DD-r²SCANH run on rocksalt MgS (Fm3̄m, no. 225) finished: calculated E_g = 4.7 eV
r²SCAN+rVV10 run on (0001)-oriented Na₄Sn₂Sb₂IBr surface (R3m, no. 160) (remark: may be polar) finished: surface energy per unit area = 0.7 J/m^2
Boltzmann equation in r²SCAN run on Ag₂HgSiTe₄ (Pc, no. 7) finished: Wigner coherence term as a fraction of the total lattice thermal conductivity at room temperature (r2SCAN, Boltzmann transport) = 22.52 %, κ_ph anisotropy ratio (max/min, 300 K, r2SCAN-BTE) = 1.15, lowest principal lattice thermal conductivity at room temperature from the phonon Boltzmann equation with r2SCAN force constants = 0.41 W/m·K, average phonon linewidth-to-frequency ratio at room temperature from the Boltzmann transport equation with r2SCAN = 7.48 %, average κ_L at room temperature (BTE, r2SCAN) = 0.45 W/m·K
r2SCAN meta-GGA run on ScNiZnSn (F-43m) finished: ρ(300 K) for 8 nm × 8 nm wire from r2SCAN = 43.0 μΩ·cm